First-principles data

Compound	Space group	System	Functional	Remark	Smallest principal ⁴³Ca hyperfine interaction constant by absolute value [MHz]	⁴³Ca principal hyperfine constant A2 (middle in magnitude) [MHz]	Ca-43 hyperfine principal value with the largest modulus [MHz]
monoclinic HfO2	P21/c	C on O's site next to Ca on Hf's site, charge -1, spin 1/2, on the O site with 3 Hf at a mean 2.08 Å, about C1 symmetry, nucleus: Ca with 6 O at 2.20 to 2.41 Å, part of the defect, 2.93 Å from the atom with the most spin	HSE06	the isotropic part lacks core polarization	0.61	0.81	0.86